Calculated properties

GGA-PBEsol predicts that GeSi5 (Cm, monoclinic) ((001) biaxial strain, ε = +1.2%) has a mean atomic volume of 22.3 Å³ per atom. HSE06@PBE predicts that AuBr (gold(I) bromide) (P42/ncm, tetragonal) has a theoretical direct band gap of 2.415 eV. GFN1-xTB (tight binding) gives a 2D sheet of WSSe (under an in-plane biaxial strain of +2%) (remark: without LO-TO splitting) a highest Γ-point phonon frequency of 412 1/cm. GGA-PBEsol gives GeSi3C3Sn (R3m, rhombohedral) (-0.5% [1-100] uniaxial strain) an average strain perpendicular to the loading direction of 0.099 %. PBE+D3(BJ) gives SnCdBa2H8 (P4mm, tetragonal) a mean atomic volume of 14.2 Å³ per atom. GGA-PBE gives ordered Zr0.25Ti0.75O2 (C222, orthorhombic) (-1.6% [001] uniaxial strain) a mean atomic volume of 12.4 Å³ per atom. EAM (force field) predicts that WMo (Cmme) (+2% biaxial strain in the (010) plane, other dimensions held) (remark: without LO-TO splitting) has a highest Γ-point phonon frequency of 249 1/cm. optB88-vdW predicts that SrPbF4 (R-3m, rhombohedral) has a Debye temperature Θ_D from the average sound velocity of 265.8 K. bond-order (force field) predicts that ordered CdSe0.5Te0.5 (P-4m2, tetragonal) has a mean atomic volume of 30.6 Å³ per atom. WC predicts that ordered Hf0.5Zr0.5N (P-6m2, hexagonal) has a density of states within about 0.2 eV of the Fermi energy of 0.259 states/eV per atom and an average Fermi velocity of 4.795 10⁵ m/s. r²SCAN gives NiCo5HfGe6 (Cmm2, orthorhombic) (at 5 gigapascals) a lattice constant a of 4.991 angstrom, a unit cell dimension b of 8.575 angstrom, a c-axis length of 7.644 angstrom, a crystallographic density D_x of 9.823 g/cm³, a mean nearest-neighbor separation of 2.410 angstrom and a shortest Hf–neighbor distance in the first coordination shell of 2.598 angstrom. GGA-PBEsol predicts that Zn2MgSe3 (P3m1, trigonal) has an average electron effective mass of 0.11 m₀.